At the TASK level, an O vacancy near the interface of amorphous HfO2 on amorphous SiO2 (0.3 Å into the amorphous HfO2 from interface 1, at a site bonded to 1 Hf + 1 Si) (remark: one site in one model; a lower structure may be missing; the same calculation in HSE06 missed its lab check) shows a transition level above valence band of amorphous HfO2 (+2/0) of 2.87 eV.
According to r²SCAN, H_i near the a-HfO$_2$/a-Al$_2$O$_3$ interface (0.8 Å into the amorphous Al2O3 from interface 2, bonded to 1 O at charge +1, bonded to 2 Hf at charge -1) (remark: one site in one model; not converged with the cell's size; its depth differs with its charge; the same calculation in HSE06 missed its lab check) has a transition level above valence band of amorphous HfO2 (+1/-1) of 2.53 eV.
At the HSE06 level, near-interfacial V_O in an amorphous HfO$_2$/InGaZn$_4$O$_7$ bilayer, both layers amorphous (0.6 Å into the amorphous InGaZn4O7 from interface 1, at a site bonded to 1 Ga + 1 Hf + 1 Zn) (remark: one site in one model; one charge is only metastable; the glass itself may hold the carrier; a nearby site is lower; a lower state of another sort isn't counted; includes a wider rearrangement of the stack; not converged with the cell's size; a lower structure may be missing; this method missed its lab check) shows a transition level above valence band of amorphous HfO2 (+2/0) of 2.68 eV and a transition level below conduction band of amorphous HfO2 (+2/0) of 2.87 eV.
At the HSE06 level, oxygen vacancy (V_O) in the vicinity of the HfO$_2$/Si(001) interface (3.8 Å into the amorphous HfO2 from interface 1, the upper (001) face of Si against HfO2, at a site bonded to 4 Hf) (remark: one site in one model; one charge is only metastable; not converged with the cell's size; a lower structure may be missing; this method missed its lab check) shows a transition level above valence band of amorphous HfO2 (+2/0) of 4.22 eV and a transition level below conduction band of amorphous HfO2 (+2/0) of 1.34 eV.
According to HSE06+D3(BJ), a vacant O site near the amorphous HfO$_2$/monolayer MoS$_2$ interface (5.2 Å into the amorphous HfO2 from interface 1, at a site bonded to 4 Hf) (remark: one site in one model; one charge is only metastable; a nearby site is lower; a lower state of another sort isn't counted; not converged with the cell's size; a lower structure may be missing; this method missed its lab check) has a transition level above valence band of amorphous HfO2 (+2/0) of 3.71 eV and a transition level below conduction band of amorphous HfO2 (+2/0) of 1.84 eV.
According to HSE06+D3(BJ), a vacant O site near the amorphous HfO$_2$/monolayer WS$_2$ interface (6.1 Å into the amorphous HfO2 from interface 1, at a site bonded to 3 Hf) (remark: one site in one model; one charge is only metastable; includes a wider rearrangement of the stack; not converged with the cell's size; a lower structure may be missing; this method missed its lab check) has a transition level above valence band of amorphous HfO2 (+2/0) of 4.07 eV and a transition level below conduction band of amorphous HfO2 (+2/0) of 1.49 eV.